Computed values

Crystal, Symmetry, Case, Theory, Average outward displacement of the defect's nearest neighbors [Å], Maximum change in position of a host atom [Å]
Pd4NiCu3, P4/mmm, "neutral Cu vacancy (site 3 of 3), 32-atom cell", r²SCAN, -0.054, 0.054